Q: What does r2SCAN give for VCuZn6 [Amm2]?
A: The ⟨q_Bader⟩(V) is 0.83 e, the ⟨q_Bader⟩(Cu) is -0.10 e and the ⟨q_Bader⟩(Zn) is -0.12 e.

Task: estimate the r²SCAN+rVV10 result for C9H6EuN3O7 [P-1].
Answer: ⟨q_Bader⟩(Eu) 2.17 e, ⟨q_Bader⟩(C) 0.82 e, ⟨q_Bader⟩(O) -1.26 e, ⟨q_Bader⟩(N) -0.98 e and ⟨q_Bader⟩(H) 0.36 e

Task: estimate the r2SCAN result for PtAgAu4 [Cmmm].
Answer: ⟨q_Bader⟩(Pt) -0.19 e, ⟨q_Bader⟩(Ag) 0.33 e and ⟨q_Bader⟩(Au) -0.03 e

Q: What does r2SCAN give for Mg2Pt4In3 [Cmce]?
A: The ⟨q_Bader⟩(Mg) is 1.60 e, the ⟨q_Bader⟩(Pt) is -1.29 e and the ⟨q_Bader⟩(In) is 0.65 e.

Task: estimate the r²SCAN+rVV10 result for C22H26CuF6N6O2Si [P-1].
Answer: ⟨q_Bader⟩(F) -0.87 e

Task: estimate the r2SCAN result for CaPd2Al4 [P42/mnm].
Answer: ⟨q_Bader⟩(Ca) 1.40 e, ⟨q_Bader⟩(Pd) -2.90 e and ⟨q_Bader⟩(Al) 1.10 e

Task: estimate the r²SCAN+rVV10 result for Ba2AlSnTe5 [Cmc2_1].
Answer: ⟨q_Bader⟩(Ba) 1.40 e, ⟨q_Bader⟩(Al) 1.93 e, ⟨q_Bader⟩(Sn) 0.79 e and ⟨q_Bader⟩(Te) -1.10 e

Task: estimate the r2SCAN result for Mg2Au3Zn2 [Cmmm].
Answer: ⟨q_Bader⟩(Mg) 1.62 e, ⟨q_Bader⟩(Au) -1.30 e and ⟨q_Bader⟩(Zn) 0.32 e

Q: What does r2SCAN give for BaNiIrAs2 [I-4m2]?
A: The ⟨q_Bader⟩(Ba) is 1.28 e, the ⟨q_Bader⟩(Ni) is 0.19 e, the ⟨q_Bader⟩(Ir) is -0.56 e and the ⟨q_Bader⟩(As) is -0.46 e.

Task: estimate the r2SCAN result for K3AmF8 [I4/mmm].
Answer: ⟨q_Bader⟩(K) 0.91 e, ⟨q_Bader⟩(Am) 2.87 e and ⟨q_Bader⟩(F) -0.70 e

Task: estimate the r2SCAN result for Ca2Pd3Sn4 [Cmce].
Answer: ⟨q_Bader⟩(Ca) 1.37 e, ⟨q_Bader⟩(Pd) -0.83 e and ⟨q_Bader⟩(Sn) -0.07 e

Task: estimate the r²SCAN+rVV10 result for Rb4P3 [Cmcm].
Answer: ⟨q_Bader⟩(Rb) 0.73 e and ⟨q_Bader⟩(P) -0.97 e